DFT results

Co2C(001) (space group Pnnm) (5.7 Å thick film) was studied in DFT (PBEsol), where its work function φ equals 5.07 eV.

Within DFT (r2SCAN), Ga3CuBa(100) (space group I4mm) (8.8 Å thick film) is found to have a work function φ of 3.35 eV.

Within vdW-DF3-opt2, Ga2AgAsSe2(100) (space group I-4m2) (10.0 Å thick film) is found to have a work function φ of 4.68 eV.

Ni2CoV2Si4(100) (space group I4mm) (5.7 Å thick film) was studied in DFT (PBEsol), where its work function φ equals 4.49 eV.